First-principles data

crystal & space group & system & theory & remark & result \\
\hline
delta-Pd2Al3 & P-3m1 & - & HSE06 hybrid DFT & - & density of states N(E) averaged over approximately E_F ± 0.4 eV 0.197 states/eV per atom \\
h-TiAl2 & - & Co atom occupying an Al lattice site (CoAl) (site 3 of 3), substituted fraction x = 1/24 & MS-PBEl & doubtful: it includes the strain energy of another functional's geometry & substitution energy E_sub 0.53 eV \\
Ti3Co5Al2 & P4/mmm & - & WC & - & density of states N(E) averaged over approximately E_F ± 0.2 eV 0.767 states/eV per atom; spin polarisation near the Fermi level 10.49 %; highest spin moment of any atom 0.777 μB \\
orthorhombic InAl3P3As & Pmm2, #25 & Ge atom occupying a P lattice site (GeP) (site 3 of 3), substituted fraction x = 1/12 & DFT (PBEsol) & - & substitution energy E_sub 2.18 eV \\
monoclinic K2HgSeTe & P21/m, #11 & - & DFT-LDA & - & calculated minimum direct energy gap 0.588 eV \\
trigonal Ti3Al3Si2C4 & P-3m1, #164 & neutral antisite Al on the Si sublattice (AlSi), calculated in a cell of 48 atoms & r2SCAN meta-GGA & - & average outward displacement of the defect's nearest neighbors 0.014 angstrom \\
NiPt2Ag5 & Cmmm & - & r2SCAN meta-GGA & - & volume per atom 15.9 A^3/atom \\
orthorhombic MgIr2Sn2 & Pmmn, #59 & - & HSE06 hybrid DFT & - & density of states N(E) averaged over approximately E_F ± 0.4 eV 0.326 states/eV per atom \\
Hf3GaC2 & P63/mmc & neutral Ga-on-C antisite, 36-atom cell, from the pure elements & MACE-MPA-0 (machine-learned potential) & - & formation energy 3.59 eV \\
cubic Mg8SiSn3(111) slab & Pm-3m, #221 & d_slab = 11.5 Å & DFT (PBEsol) & - & calculated band gap 0.24 eV \\
rhombohedral SrIn2P2(11-20) slab & R-3m, #166 & d_slab = 4.1 Å & r2SCAN meta-GGA & - & IP 3.90 eV \\
monoclinic Sr2ZrSnO6 & P21/c, #14 & Bi atom occupying a Sn lattice site (BiSn), substituted fraction x = 1/4 & r2SCAN meta-GGA & doubtful: the moment doesn't fit the electron count, so bands are partly filled on this k-mesh & calculated width of the largest electronic gap close to E_F 1.966 eV; calculated energy gap between occupied and unoccupied states 0.000 eV \\